Calculated properties

## Cs3TaO8 [I-42m], N substituting for O (site 1 of 2), 1 in 16
PBEsol results
computed widest DOS gap near the Fermi level E$_F$: 1.250 eV
computed HOMO-LUMO gap: 1.250 eV

## Hf$_2$ZrTiO$_8$ [P$\bar{4}$2m, #111]
PBE results
a-axis lattice constant: 5.079 Å
lattice parameter c: 5.092 Å